DFT results

Q: What does PBEsol give for Zn6Ba5 (P-6m2)?
A: The ΔEf is -0.1 eV per atom.

Task: estimate the r²SCAN result for LuWO4 (P2/c).
Answer: ΔEf -2.9 eV per atom

Q: What does HSE06 give for ZrAg3KSe2S2 (Cmm2)?
A: The ΔEf is -0.9 eV per atom.

Task: estimate the PET-OMat-S (machine-learned potential) result for an ultrathin sheet of CdV2Cl6 (C2/m) (1L) (remark: not the ground state; doubtful: it includes the strain energy of another functional's geometry).
Answer: ΔEf -1.3 eV per atom